Computed values

rev-vdW-DF2 gives orthorhombic YSc2In2N5 (space group Immm) (remark: doubtful) a mean electron mass of 0.16 electron masses.
DFT-PBEsol gives hexagonal close-packed Os (uniaxial strain ε = -2% along [11-20]) (remark: without LO-TO splitting) a top optical phonon of 220 cm⁻¹.
DFT-PBEsol predicts that rhombohedral ordered Sn0.2Ge0.8Se0.2Te0.8 (space group R3m) (under uniaxial strain of +1.5% in the [0001] direction, other dimensions fixed) has a mean distance to the nearest neighbour of 2.835 Å, a shortest distance from Te to its first shell of neighbours of 2.833 Å and a longest distance from Te to its first shell of neighbours of 3.152 Å.
DFT-PBE predicts that rhombohedral La2FeAlO6 (space group R-3) (biaxial ε∥ = -0.75%, (0001) plane) (remark: not the ground state) has a lattice constant a of 5.495 Å, a lattice constant c of 13.43 Å, a density of 6.476 g/cm³, a mean distance to the nearest neighbour of 2.027 Å, a shortest distance from Al to its first shell of neighbours of 1.915 Å and a longest distance from Al to its first shell of neighbours of 1.915 Å.
DFT-PBE predicts that Zr6Al2CO (space group C2/m) (remark: doubtful: it includes the strain energy of another functional's geometry) has an energy of formation of -0.98 eV per atom.
PET-MAD-S 1.6 (machine-learned potential) gives rock-salt SnP (space group Fm-3m) (uniaxial strain ε = +4.5% along [001]) an energy relative to the unstrained cell of 15.88 meV/atom and a uniaxial stress, positive in tension of 5.179 GPa.
PET-OMAD-S (machine-learned potential) predicts that rhombohedral Mo6SbSe8 (space group R-3) has a volume of 20.0 Å³ per atom.
DFT-PBE predicts that orthorhombic Na2LiS3 (space group Amm2) (biaxial ε∥ = -2%, (001) plane) has a mean electron mass of 0.32 electron masses.
DFT-PBE gives Ag2In (space group P63/mmc) (at 2.5 GPa) a density of states within about 0.2 eV of the Fermi level of 0.242 states/eV per atom.
MACE-MPA-0+D3(BJ) (machine-learned potential) predicts that orthorhombic SiCO4 (space group Cmmm) (external pressure of 5 GPa) (remark: doubtful: it relaxed to a cell whose proportions differ from the given one's by over 8%) has a volume of 7.8 Å³ per atom.
TPSS gives tetragonal ordered Rb0.5K0.5NbO3 (space group P4/mmm) (uniaxial strain ε = -1.6% along [001]) a computed band gap of 1.57 eV.
DFT (LDA) gives cubic Ca3PF3 (space group Pm-3m) a mean electron mass of 0.45 electron masses.
PBE+D3(BJ) gives 1T-HfSe2 a lattice constant a of 3.718 Å, a lattice constant c of 6.087 Å, a density of 7.667 g/cm³, a mean distance to the nearest neighbour of 2.670 Å and a shortest distance from Hf to another atom of 2.670 Å. Experimentally, it has a = 3.747 Å and a density of 7.46 g/cm³.
AM05 gives rhombohedral HfSi4CGe4 (space group R3m) (external pressure of 7.5 GPa) a volume of 17.2 Å³ per atom.
DFT (r2SCAN) predicts that tetragonal Cd7Sn (space group P4/mmm) ([001]–[100] shear strain: +1.5%) has a mean distance to the nearest neighbour of 3.114 Å, a shortest distance from Sn to its first shell of neighbours of 3.161 Å and a longest distance from Sn to its first shell of neighbours of 3.268 Å.
MACE-MPA-0 (machine-learned potential) predicts that tetragonal Fe3Ni2Co3Ga2 (space group P4mm) has a bulk modulus of 176 GPa.